DFT results

Within r²SCAN+rVV10, Zn2CdMgO4 [Pmm2] is found to have an effective mass of electrons of 0.21 m0.

Within WC, TlPF4 [C2] is found to have an effective mass of electrons of 1.32 m0.

Within PBEsol, Rb2Sb2STeSe2 [P1] is found to have an effective mass of electrons of 0.41 m0.

PbB2HfO6 [R-3] was studied in MS-B86bl (remark: doubtful), where its effective mass of electrons equals 1.00 m0.

K2CdGeS4 [C2] was studied in SG4, where its effective mass of electrons equals 0.35 m0.

NaBi2TaO6 [R3] was studied in LDA, where its effective mass of electrons equals 1.07 m0.

Within mBJ, Ga2BP3 [I-4m2] (on the lattice of Al2BP3) is found to have an effective mass of electrons of 0.42 m0.

SrCa5S6 [C2/m] was studied in HSE06 (remark: doubtful), where its effective mass of electrons equals 0.40 m0.